DFT results

B₂AsP (space group P4̄m2) by GFN1-xTB (tight binding) → energy of mixing from BP and BAs in the F-43m structure 14.89 meV/atom